Compound & Case & Theory & Remark & Workfunction [eV] \\
\hline
PdTaNbSe6 & sheet & GGA-PBE & - & 5.07 \\
SnMoS$_{4}$ & two-dimensional crystal, ε$_{biax}$ = +2% in plane & GGA-PBE & - & 6.05 \\
ZrSnSe$_{4}$ & two-dimensional crystal, ε$_{biax}$ = +1% in plane & GGA-PBEsol & - & 5.94 \\
CrNbS$_{4}$ & two-dimensional crystal & HSE03 & not the ground state; doubtful: this k-mesh is coarse for a metal & 6.29 \\
Ga$_{2}$SeTe$_{2}$ & two-dimensional crystal & GGA-PBE & - & 5.14 \\
MnFeTe$_{2}$ & two-dimensional crystal, uniaxial strain of -2% in the sheet plane, transverse to the shortest primitive vector & GGA-PBEsol & - & 4.41 \\
ZrTe2 & sheet & DFT-LDA & - & 5.11 \\
HfSnSe$_{2}$Te$_{2}$ & two-dimensional crystal, keeping the HfTiSe$_{2}$Te$_{2}$ lattice & GGA-PBEsol & doubtful & 4.78 \\
TiSnS$_{2}$Se$_{2}$ & two-dimensional crystal, keeping the TiReS$_{2}$Se$_{2}$ lattice & GGA-PBEsol & doubtful & 5.30 \\
MoS$_{2}$ & two-dimensional crystal & GGA-PBEsol & - & 5.75 \\
VHfS$_{2}$Se$_{2}$ & two-dimensional crystal & HSE06 hybrid DFT & doubtful: this k-mesh is coarse for a metal & 5.97 \\
SbVTe$_{4}$ & two-dimensional crystal, uniaxial strain of +1.5% in the sheet plane, transverse to the shortest primitive vector & GGA-PBE & - & 5.06 \\
FeS & two-dimensional crystal & HSEsol & doubtful: this k-mesh is coarse for a metal & 5.22 \\
Ti3Se5S & sheet & r2SCAN meta-GGA & - & 5.47 \\
HfVTe$_{4}$ & two-dimensional crystal & GGA-PBEsol & - & 4.83 \\
Si & two-dimensional crystal & GGA-PBE & - & 4.59 \\
MoReS$_{4}$ & two-dimensional crystal, ε$_{biax}$ = -0.8% in plane & optB88-vdW & - & 4.78 \\
SnVS4 & sheet & GGA-PBEsol & - & 6.04 \\
CuSnO2 & sheet & r2SCAN meta-GGA & doubtful & 5.28 \\
TaMoS$_{4}$ & two-dimensional crystal, uniaxial strain of +0.5% in the sheet plane, transverse to the shortest primitive vector & GGA-PBE & - & 5.97 \\
HfSnS$_{2}$Se$_{2}$ & two-dimensional crystal, uniaxial strain of +1% in the sheet plane, transverse to the shortest primitive vector & GGA-PBEsol & doubtful & 5.91 \\
ZrSeTe & sheet, +2% uniaxial strain in its plane, at right angles to a shortest lattice vector & GGA-PBEsol & - & 4.97 \\
TeMoO$_{6}$ & two-dimensional crystal & GGA-PBE & doubtful & 8.15 \\
SnSeTe & two-dimensional crystal, keeping the MoSeTe lattice & r2SCAN meta-GGA & doubtful & 5.43 \\
SnZrS$_{2}$Te$_{2}$ & two-dimensional crystal, ε$_{biax}$ = -0.75% in plane & r2SCAN meta-GGA & doubtful & 5.13 \\
Ti$_{2}$Si$_{2}$S$_{4}$TeSe$_{3}$ & two-dimensional crystal & HSE06 hybrid DFT & doubtful: this k-mesh is coarse for a metal & 5.09 \\
In$_{2}$Te$_{3}$ & two-dimensional crystal, ε$_{biax}$ = -2% in plane & PBEsol+D3(BJ) & - & 5.02 \\
SnIn$_{2}$Se$_{2}$Te$_{2}$ & two-dimensional crystal & HSE06 hybrid DFT & doubtful: this k-mesh is coarse for a metal & 5.33 \\
In$_{2}$STe$_{2}$ & two-dimensional crystal & HSE03 & doubtful: this k-mesh is coarse for a metal & 5.93 \\
FeSe & sheet & GGA-PBEsol & doubtful & 4.33 \\
NbTe$_{2}$ & two-dimensional crystal & PW91 & - & 4.68 \\
CoTe & two-dimensional crystal & GGA-PBEsol & - & 4.12 \\